Simulation summary

Compound  Symmetry  Theory  G [GPa]  E [GPa]
MgLiPO₄  R3, rhombohedral  r2SCAN  31  83
BaCu intermetallic  P6₃/mmc, hexagonal  PBEsol  9  23
L12 Al₃Y  -  LDA  70  166
CoZn₂ intermetallic  P3̄m1, trigonal  r2SCAN  37  100
Ti₂RuAl intermetallic  Pmma, orthorhombic  PBEsol  57  154
SrHgS₂ (strontium mercury sulfide)  Pnnm, orthorhombic  r2SCAN  15  39
RbSc₃O₅ (rubidium scandium oxide)  Cmcm, orthorhombic  r2SCAN  32.9  87.9
LaCuSb₂ (lanthanum copper antimonide)  I4/mmm, tetragonal  r2SCAN  33  86